Simulation summary

* ordered Hf0.5Zr0.5S2 (C2/c, no. 15), 2D slab, thickness 1 layer: HISS+SOC calculated electronic band gap 2.4 eV
* LaRuFeSi2 (I-4m2, no. 119): r2SCAN-L calculated electronic band gap 0.0 eV
* AgZn2AlS4 (I-42m, no. 121), substitutional Hg on the Al site, 1 in every 4 substituted: PBEsol (remark: doubtful) total spin moment per cell 0.324 μB, maximum local spin moment 0.041 μB
* Cs2SrZn2S4 (C2/m): HSE06 calculated electronic band gap 3.6 eV